crystal & space group & case & method & remark & result \\
\hline
BiSbO$_4$ & Cmmm & under uniaxial strain of +2.4% in the [001] direction, other dimensions fixed & PBE & - & strain energy per atom 6.798 meV atom⁻¹; σ (uniaxial, tension positive) 6.317 GPa \\
Ru$_4$Ir & P$\bar{3}$m1 & under uniaxial strain of -1% in the [0001] direction & CHGNet 0.3.0 (machine-learned potential) & - & strain energy per atom 0.973 meV atom⁻¹; σ (uniaxial, tension positive) -2.502 GPa \\
LuBiAl$_2$O$_6$ & R3 & under biaxial strain of +1.2% in the (0001) plane & SevenNet-0 (machine-learned potential) & - & strain energy per atom 3.767 meV atom⁻¹; ⟨σ$_∥$⟩ (tension positive) 4.682 GPa \\
NbVO$_5$ & Pnma & under biaxial strain of +2.4% in the (001) plane & PBEsol & - & strain energy per atom 8.835 meV atom⁻¹; ⟨σ$_∥$⟩ (tension positive) 3.747 GPa \\
InGaN$_2$ & R3m & +2.25% biaxial strain in (0001), no Poisson relaxation & revPBE+D3 & - & strain energy per atom 12.89 meV atom⁻¹; ⟨σ$_∥$⟩ (tension positive) 6.276 GPa \\
Ga2AlSb3 & I-4m2 & +0.75% shear strain between [110] and [001] & optB88-vdW & - & strain energy per atom 0.158 meV atom⁻¹; shear stress 0.237 GPa \\
InGa$_2$N$_3$ & I$\bar{4}$m2 & under uniaxial strain of +2% in the [001] direction, other dimensions fixed & PET-OMat-S (machine-learned potential) & - & strain energy per atom 3.553 meV atom⁻¹; σ (uniaxial, tension positive) 4.300 GPa \\
Pd$_3$Co$_5$Si$_8$ & Cm & under uniaxial strain of +3% in the [100] direction, other dimensions fixed & MACE-MPA-0 (machine-learned potential) & - & strain energy per atom 8.229 meV atom⁻¹; σ (uniaxial, tension positive) 6.730 GPa \\
Sn2Ge3Te5 & Cm & +0.8% biaxial strain in the (001) plane & PBE & - & strain energy per atom 0.799 meV atom⁻¹; ⟨σ$_∥$⟩ (tension positive) 0.570 GPa \\
beta-CuCl & - & +3% biaxial strain in (0001), no Poisson relaxation & GFN1-xTB (tight binding) & - & strain energy per atom 14.29 meV atom⁻¹; ⟨σ$_∥$⟩ (tension positive) 3.455 GPa \\
Sc3Al2N5 & R-3m & +1.5% uniaxial strain along [11-20] & PET-OMat-S (machine-learned potential) & - & strain energy per atom 2.428 meV atom⁻¹; σ (uniaxial, tension positive) 4.936 GPa \\
K2PdCl4 & P4/mmm & +3.6% biaxial strain in the (100) plane & r2SCAN & - & strain energy per atom 6.286 meV atom⁻¹; ⟨σ$_∥$⟩ (tension positive) 1.049 GPa \\
orthorhombic NiSi & Pnma & under biaxial strain of -1% in the (001) plane & GFN1-xTB (tight binding) & doubtful: it relaxed to a cell whose proportions differ from the given one's by over 8% & strain energy per atom 1.158 meV atom⁻¹; ⟨σ$_∥$⟩ (tension positive) -1.116 GPa \\
VTaSe$_4$ & Cmmm & under uniaxial strain of -0.75% in the [001] direction & CHGNet 0.3.0 (machine-learned potential) & - & strain energy per atom 0.173 meV atom⁻¹; σ (uniaxial, tension positive) -0.289 GPa \\
SnGeO$_4$ & Cmmm & under biaxial strain of +0.5% in the (001) plane & rigid-ion Morse (force field) & - & strain energy per atom 0.780 meV atom⁻¹; ⟨σ$_∥$⟩ (tension positive) 2.331 GPa \\
ZnSnO$_3$ & R32 & under biaxial strain of -1% in the (0001) plane & PBEsol+D3 & - & strain energy per atom 2.314 meV atom⁻¹; ⟨σ$_∥$⟩ (tension positive) -3.288 GPa \\